An O atom (bonded to O, and to 2 Cu of the surface) of intact adsorbed HO2 on pristine Cu(111) (coverage 1.14 per nm²) was studied in PBEsol ΔSCF on r2SCAN+rVV10 geometries (remark: at best metastable, as a reacted form is lower), where its core-level O 1s binding energy (from the Fermi level, calibrated to one measured line) equals 530.87 eV. An O atom (bonded to H and C, and to La of the surface; donating an H bond to O) of intact adsorbed hexafluoroacetylacetone (enol) on hydroxylated (0001) slab of hexagonal La2O3 (OH coverage: 10.0 nm⁻²) (coverage 0.83 per nm²) was studied in r2SCAN ΔSCF on r2SCAN+rVV10 geometries (remark: its lab check passed, but had no case like this; one of several forms of this termination; the surface is metastable, as it has a lower form; a bond of the surface opens; a little less sure, as it converged slowly), where its core-level O 1s binding energy (from the vacuum level of the adsorbate-free surface, calibrated to one measured line) equals 536.23 eV. Within HSE06 ΔSCF on r2SCAN+rVV10 geometries, a surface O atom (bonded to 3 Al, and to Si of the adsorbate; level with the adsorbate-free surface's top heavy atom; one of 3 alike) beside reacted SiCl2 (split into Si (on O) and 2 × Cl (on Al)) on clean α-Al2O3(0001) slab (coverage 0.73 per nm²) (remark: its lab check passed, but had no case like this; other products may be lower) is found to have a core-level O 1s binding energy (from the vacuum level of the adsorbate-free surface, calibrated to one measured line) of 536.22 eV and a core-level O 1s binding-energy shift (relative to the substrate's own line) of 0.99 eV. Within PBEsol ΔSCF on r2SCAN+rVV10 geometries, a surface O atom (bonded to H and 3 In; 0.1 Å above the adsorbate-free surface's top heavy atom) beside reacted H2S (split into SH (on In) and H (on O)) on pristine bixbyite-type In2O3(111) (coverage 0.56 per nm²) (remark: its lab check passed, but had no case like this; other products may be lower) is found to have a core-level O 1s binding energy (from the vacuum level of the adsorbate-free surface, calibrated to one measured line) of 537.04 eV and a core-level O 1s binding-energy shift (relative to the substrate's own line) of 1.94 eV. A surface O atom (bonded to 2 Zn, and to B of the adsorbate; 1.5 Å below the adsorbate-free surface's top heavy atom) beside reacted BCl3 (split into BCl2 (on O) and Cl (on Zn)) on fluorinated hexagonal (wurtzite) ZnO(10-10) with a surface F density of 11.9 nm⁻² (coverage 0.75 per nm²) was studied in r2SCAN ΔSCF on r2SCAN+rVV10 geometries (remark: its lab check passed, but had no case like this; the surface is metastable, as it has a lower form; other products may be lower), where its core-level O 1s binding energy (from the vacuum level of the adsorbate-free surface, calibrated to one measured line) equals 538.79 eV, its core-level O 1s binding-energy shift (relative to the substrate's own line) equals 1.62 eV, its initial-state part of the O 1s shift (relative to the substrate's own line) equals 0.72 eV and its final-state (screening) part of the O 1s shift (relative to the substrate's own line) equals 0.90 eV. An O atom (in Cl2HOV; bonded to H and V; donating an H bond to O) of the adsorbed product of the step O-VCl3* + H2O → O-VCl2(OH)* + HCl (earlier: VCl4 binds at O-H and loses Cl as HCl) on (101) surface of α-cristobalite SiO2 with a single-silanol density of 4.9 nm⁻² (coverage 0.61 per nm²) was studied in HSE06 ΔSCF on r2SCAN+rVV10 geometries (remark: its lab check passed, but had no case like this; the product may have lower forms), where its core-level O 1s binding energy (from the vacuum level of the adsorbate-free surface, calibrated to one measured line) equals 537.51 eV and its core-level O 1s binding-energy shift (relative to the substrate's own line) equals -0.44 eV. Within PBEsol ΔSCF on r2SCAN+rVV10 geometries, a surface O atom (bonded to H and 2 Ga, and to Zr of the adsorbate; donating an H bond to O; 1.7 Å below the adsorbate-free surface's top heavy atom) beside the adsorbed product of the step O-H* + Zr(NMe2)4 → O-Zr(NMe2)3* + HNMe2 on hydroxylated β-Ga2O3(010) surface with 5.8 terminal and 5.8 bridging OH groups per nm² (coverage 0.73 per nm²) (remark: its lab check passed, but had no case like this; the product may have lower forms) is found to have a core-level O 1s binding energy (from the vacuum level of the adsorbate-free surface, calibrated to one measured line) of 537.19 eV and a core-level O 1s binding-energy shift (relative to the substrate's own line) of 1.42 eV. Within PBEsol ΔSCF on r2SCAN+rVV10 geometries, a surface O atom (bonded to 3 Hf, and to Al of the adsorbate; 3.1 Å below the adsorbate-free surface's top heavy atom) beside intact adsorbed AlMe3 on amorphous HfO2 with a surface fluorine density of 6.7 nm⁻² (coverage 0.84 per nm²) (remark: its lab check passed, but had no case like this; one small patch, and a learned potential made the glass; the surface is metastable, as it has a lower form) is found to have a core-level O 1s binding energy (from the vacuum level of the adsorbate-free surface, calibrated to one measured line) of 536.62 eV and a core-level O 1s binding-energy shift (relative to the substrate's own line) of 0.84 eV. Within PBEsol ΔSCF on r2SCAN+rVV10 geometries, a surface O atom (bonded to H and Sn, and to Ga of the adsorbate; donating an H bond to O; 0.1 Å above the adsorbate-free surface's top heavy atom) beside the adsorbed product of the step O-H* + GaMe3 → O-GaMe2* + CH4 on hydroxylated rutile SnO2(110) (OH_t 4.7 nm⁻², OH_br 4.7 nm⁻²) (coverage 0.78 per nm²) (remark: its lab check passed, but had no case like this; the product may have lower forms) is found to have a core-level O 1s binding energy (from the vacuum level of the adsorbate-free surface, calibrated to one measured line) of 537.14 eV and a core-level O 1s binding-energy shift (relative to the substrate's own line) of 1.19 eV. Within r2SCAN ΔSCF on r2SCAN+rVV10 geometries, a surface O atom (bonded to H and Si, and to Al of the adsorbate; donating an H bond to N; 0.9 Å below the adsorbate-free surface's top heavy atom) beside intact adsorbed AlMe3 on NH2-, OH- and NH-terminated amorphous Si2N2O (1.7, 3.4 and 3.4 per nm², respectively) (coverage 0.85 per nm²) (remark: its lab check passed, but had no case like this; one small patch, and a learned potential made the glass; the surface is metastable, as it has a lower form) is found to have a core-level O 1s binding energy (from the vacuum level of the adsorbate-free surface, calibrated to one measured line) of 537.74 eV, a core-level O 1s binding-energy shift (relative to the substrate's own line) of 1.39 eV, an initial-state part of the O 1s shift (relative to the substrate's own line) of 0.98 eV and a final-state (screening) part of the O 1s shift (relative to the substrate's own line) of 0.41 eV. Within r2SCAN ΔSCF, an added O atom (bonded to 5 Ti at 2.10 to 2.22 Å; 2.3 Å into the electrode from the electrode's outer plane) at interstitial O (2.3 Å into the electrode from the electrode's outer plane) in a stack of amorphous ZrO2 between TiN(001) electrodes with 5.2 more O per nm² (remark: atoms' shifts narrowly missed their lab check; one small model of the interface; includes a wider rearrangement of the stack; atoms move off their sites) is found to have a core-level O 1s binding energy (from the Fermi level, calibrated to one measured line) of 530.94 eV. Within HSE06 ΔSCF on r2SCAN+rVV10 geometries, an O atom (in C13H17HfO; bonded to C and Hf) of reacted Hf(MeCp)2Me(OMe) (split into C13H17HfO (on O) and CH3 (on Cu)) on pristine Cu2O(111) (coverage 0.81 per nm²) (remark: its lab check passed, but had no case like this; another termination may be more stable; the surface is metastable, as it has a lower form; includes a rearrangement of the slab; other products may be lower; less sure, as electrons probably drifted into a level that the hole pulls down) is found to have a core-level O 1s binding energy (from the vacuum level of the adsorbate-free surface, calibrated to one measured line) of 536.34 eV and a core-level O 1s binding-energy shift (relative to the substrate's own line) of 0.67 eV. An O atom (bonded to H and C, and to Si of the surface) of intact adsorbed EtOH on bare 4H-SiC(11-20) (coverage 0.93 per nm²) was studied in PBEsol ΔSCF on r2SCAN+rVV10 geometries (remark: at best metastable, as a reacted form is lower), where its core-level O 1s binding energy (from the vacuum level of the adsorbate-free surface, calibrated to one measured line) equals 539.14 eV. Within PBEsol ΔSCF on r2SCAN+rVV10 geometries, a surface O atom (bonded to W of the adsorbate; 2.3 Å above the adsorbate-free surface's top heavy atom) beside the adsorbed product of the step WF5* → WF4* + F* (earlier: WF6 dissociates at its bond to F) on clean m-ZrO2(-111) (coverage 0.75 per nm²) (remark: its lab check passed, but had no case like this; the product may have lower forms) is found to have a core-level O 1s binding energy (from the vacuum level of the adsorbate-free surface, calibrated to one measured line) of 536.64 eV and a core-level O 1s binding-energy shift (relative to the substrate's own line) of 1.30 eV. A surface O atom (bonded to H and Ti, and to Ga of the adsorbate; donating an H bond to O; 0.1 Å below the adsorbate-free surface's top heavy atom) beside the adsorbed product of the step O-H* + GaMe3 → O-GaMe2* + CH4 on hydroxylated anatase TiO2(001) slab with 4.7 terminally bound OH per nm² of surface (coverage 0.78 per nm²) was studied in r2SCAN ΔSCF on r2SCAN+rVV10 geometries (remark: its lab check passed, but had no case like this; the real surface's full reconstruction is left out; the product may have lower forms), where its core-level O 1s binding energy (from the vacuum level of the adsorbate-free surface, calibrated to one measured line) equals 536.78 eV, its core-level O 1s binding-energy shift (relative to the substrate's own line) equals 1.13 eV, its initial-state part of the O 1s shift (relative to the substrate's own line) equals 0.15 eV and its final-state (screening) part of the O 1s shift (relative to the substrate's own line) equals 0.98 eV. A surface O atom (bonded to Ta, and to Zr of the adsorbate; 0.4 Å below the adsorbate-free surface's top heavy atom) beside the adsorbed product of the step O-H* + ZrCp(NMe2)3 → O-Zr(C5H5)(NMe2)2* + HNMe2 on a-Ta2O5 (4.7 OH/nm²) (coverage 0.79 per nm²) was studied in r2SCAN ΔSCF on r2SCAN+rVV10 geometries (remark: its lab check passed, but had no case like this; one small patch, and a learned potential made the glass; the surface is metastable, as it has a lower form; the product may have lower forms), where its core-level O 1s binding energy (from the vacuum level of the adsorbate-free surface, calibrated to one measured line) equals 535.53 eV, its core-level O 1s binding-energy shift (relative to the substrate's own line) equals 0.30 eV, its initial-state part of the O 1s shift (relative to the substrate's own line) equals 0.24 eV and its final-state (screening) part of the O 1s shift (relative to the substrate's own line) equals 0.06 eV.